We ran r2SCAN on As on O's site in ZnInGaO4 (R3m) (ordered model, (1 Ga + 3 Zn)-coordinated O site, neutral, 1 unpaired electron) and found that its distance from As to Zn (the nearest Zn) is 2.32 Å, its stretching force constant between As and Zn (the nearest Zn) is 7.1 eV/Å², its distance from As to Zn (the 2nd nearest Zn) is 2.33 Å, its stretching force constant between As and Zn (the 2nd nearest Zn) is 6.0 eV/Å², its distance from As to Ga (the nearest Ga) is 2.34 Å and its stretching force constant between As and Ga (the nearest Ga) is 9.4 eV/Å².